DFT results

(110)-oriented Mo1 V3 surface (Cmcm), 14.6 Å film by DFT-PBEsol -> mean density of states in a window of roughly ±0.2 eV centred on E<sub>F</sub> 1.292 states/eV per atom
Ga1 In4 Se2 Te3 (R3m) by DFT (LDA) (remark: doubtful) -> mean density of states in a window of roughly ±0.2 eV centred on E<sub>F</sub> 0.386 states/eV per atom
(11-20)-oriented Bi1 Pt2 Sn1 surface (P-6m2), 8.5 Å film by DFT-PBEsol (remark: doubtful) -> mean density of states in a window of roughly ±0.2 eV centred on E<sub>F</sub> 0.529 states/eV per atom
(100)-oriented Co1 Si1 Zr1 surface (Pnma), 9.6 Å film by vdW-DF-cx -> mean density of states in a window of roughly ±0.2 eV centred on E<sub>F</sub> 0.707 states/eV per atom
Hf2 Te3 (P2<sub>1</sub>/m) by SG4 (remark: doubtful) -> mean density of states in a window of roughly ±0.2 eV centred on E<sub>F</sub> 0.358 states/eV per atom
(101)-oriented Mg1 Mn2 Rh3 surface (P4/mmm), 11.4 Å film by BEEF-vdW -> mean density of states in a window of roughly ±0.2 eV centred on E<sub>F</sub> 0.925 states/eV per atom, DOS spin polarization near E<sub>F</sub> 47.79 %, largest on-site spin moment 3.978 μ_B
(010)-oriented Fe5 Mn2 surface (P-1), 10.6 Å film by DFT-PBEsol -> mean density of states in a window of roughly ±0.2 eV centred on E<sub>F</sub> 1.216 states/eV per atom, DOS spin polarization near E<sub>F</sub> 29.66 %, largest on-site spin moment 3.261 μ_B
(100)-oriented Ag3 Cu1 In1 surface (Pnma), 7.0 Å film by r2SCAN+D3(BJ)-ATM -> mean density of states in a window of roughly ±0.2 eV centred on E<sub>F</sub> 0.300 states/eV per atom
Al2 Au2 Cu3, (001) film, about 13 Å thick (on the ordered crystal's own axes) by DFT (LDA) -> mean density of states in a window of roughly ±0.2 eV centred on E<sub>F</sub> 0.372 states/eV per atom
Mg1 Rh2 Si1 (Fm-3m) by r2SCAN+D3(BJ) -> mean density of states in a window of roughly ±0.2 eV centred on E<sub>F</sub> 0.287 states/eV per atom, average Fermi velocity 5.030 10⁵ m/s
Fe4 Mo1 (I4/mmm) by DFT-PBEsol -> mean density of states in a window of roughly ±0.2 eV centred on E<sub>F</sub> 0.754 states/eV per atom, DOS spin polarization near E<sub>F</sub> 10.95 %, largest on-site spin moment 2.380 μ_B
Zr2Ta2WC5 (C2/m), (100) surface, 13.8 Å film by DFT-r2SCAN -> mean density of states in a window of roughly ±0.2 eV centred on E<sub>F</sub> 0.276 states/eV per atom